At the PBEsol level, Ga2InBSb4 (space group Pm) (+3% biaxial strain parallel to (001), zero out-of-plane strain) shows a lowest Γ-point phonon frequency excluding acoustic modes (imaginary reported as negative) of 36.81 1/cm.

According to r²SCAN, Ba3P2O2Se6 (space group P-3m1) (-1.5% biaxial strain in the (0001) plane) has a lowest Γ-point phonon frequency excluding acoustic modes (imaginary reported as negative) of -26.39 1/cm, a mean electronic dielectric constant ε∞ of 4.730 and an orientationally averaged refractive index in the long-wavelength limit of 2.175.

At the PBEsol level, NbRhCu4 (space group F-43m) (at 9 GPa) shows a lowest Γ-point phonon frequency excluding acoustic modes (imaginary reported as negative) of 105.6 1/cm.

At the PBEsol level, InSc4SiC2 (space group P-6m2) shows a lowest Γ-point phonon frequency excluding acoustic modes (imaginary reported as negative) of 62.77 1/cm.

At the r²SCAN level, Zn2FePd3 (space group P4/mmm) (using the Pd3FeCu2 cell parameters) shows a lowest Γ-point phonon frequency excluding acoustic modes (imaginary reported as negative) of 103.7 1/cm.

At the rVV10 level, Re2Se3Te (space group P-6m2) shows a lowest Γ-point phonon frequency excluding acoustic modes (imaginary reported as negative) of 14.39 1/cm.

At the PET-OMAD-S (machine-learned potential) level, Ga2Sc (space group Cmcm) shows a lowest Γ-point phonon frequency excluding acoustic modes (imaginary reported as negative) of 62.64 1/cm.

According to PBEsol, Fe3MoSi2 (space group P4/mmm) has a lowest Γ-point phonon frequency excluding acoustic modes (imaginary reported as negative) of 143.8 1/cm.

At the SevenNet-0 (machine-learned potential) level, NbPbP2O8 (space group C2/m) shows a lowest Γ-point phonon frequency excluding acoustic modes (imaginary reported as negative) of 14.58 1/cm.

At the r²SCAN+D3(BJ) level, AlGaO2Cl2 (space group Pmm2) (on the lattice of AlInO2Cl2) shows a lowest Γ-point phonon frequency excluding acoustic modes (imaginary reported as negative) of 105.6 1/cm.

According to r²SCAN, AgNb5 (space group Cmmm) (+3% strain applied along the [100] axis) has a lowest Γ-point phonon frequency excluding acoustic modes (imaginary reported as negative) of 91.13 1/cm.

At the PET-OMat-S (machine-learned potential) level, AgPt6Sb (space group Fm-3m) (using the Pt6CuSb cell parameters) shows a lowest Γ-point phonon frequency excluding acoustic modes (imaginary reported as negative) of 33.47 1/cm.

At the PET-MAD-S 1.6 (machine-learned potential) level, SnCu2O2 (space group C2/c) (using the Cu2PbO2 cell parameters) shows a lowest Γ-point phonon frequency excluding acoustic modes (imaginary reported as negative) of 34.87 1/cm.

At the MACE-MPA-0 (machine-learned potential) level, ZnPt2In (space group Pmm2) (-0.5% biaxial strain in the (010) plane) shows a lowest Γ-point phonon frequency excluding acoustic modes (imaginary reported as negative) of 29.07 1/cm.

According to PET-OMat-S (machine-learned potential), Sn3Au4 (space group I4/mmm) has a lowest Γ-point phonon frequency excluding acoustic modes (imaginary reported as negative) of 13.76 1/cm.

According to r²SCAN, Al3Ga2P3As2 (space group Imm2) (pressurized to 2 GPa) has a lowest Γ-point phonon frequency excluding acoustic modes (imaginary reported as negative) of 83.55 1/cm, a mean electronic dielectric constant ε∞ of 8.470 and an orientationally averaged refractive index in the long-wavelength limit of 2.910.